Simulation summary

TiHf2ZrSi4 in Pmmm was studied in PET-OMat-S (machine-learned potential), where its volume equals 17 Å³ per atom.

Within PET-MAD-S 1.6 (machine-learned potential), a 2D slab of ordered W0.5Mo0.5Te2 (+1.6% biaxial strain in its plane) is found to have a lowest optical phonon at the zone centre (negative if imaginary) of 65.71 cm⁻¹.

Al5InGa2Sb2As6 in Pm was studied in PBE+rVV10L, where its hole mass (harmonic mean over directions) equals 0.291 m_e.

Within r²SCAN, Zn3Mg3N4 in P2/m is found to have an electron effective mass of 0.22 electron masses.

In experiments on unstrained ZrN (phase not stated), the band gap is 0 eV (metallic, no gap). Within r²SCAN, zirconium nitride in P6_3/mmc (-3% uniaxial strain along [1-100], other dimensions held) is found to have a calculated band gap of 0.0 eV.

Ti4Ru5Ni in P4/mmm (-1.5% biaxial strain in the (110) plane) was studied in r²SCAN, where its magnetic moment equals 0.2 μB per atom.

KLiZrS3 in Cmcm was studied in GGA-PBE, where its electron effective mass equals 0.60 electron masses.

Ga5AlAs6 in Cm was studied in r²SCAN, where its hole mass (harmonic mean over directions) equals 0.169 m_e.

Within revTPSS, ordered Ta0.5Nb0.5N in C2 (remark: doubtful) is found to have an electron effective mass of 0.48 electron masses.

Within GGA-PBE, YScN2 in I4_1/amd is found to have a lattice constant a of 4.738 Å, a lattice constant c of 9.384 Å, a density of 5.104 g/cm³ and a mean distance to the nearest neighbour of 2.292 Å.

HgZn3Se2Te2 in P3m1 was studied in GGA-PBE, where its lattice constant a equals 4.282 Å, its lattice constant c equals 14.22 Å, its density equals 5.959 g/cm³, its mean distance to the nearest neighbour equals 2.594 Å, its shortest distance from Te to its first shell of neighbours equals 2.646 Å and its longest distance from Te to its first shell of neighbours equals 2.803 Å.

Within GGA-PBE, Rb2CaSnBr6 in P4/mmm is found to have a calculated smallest direct gap of 1.287 eV.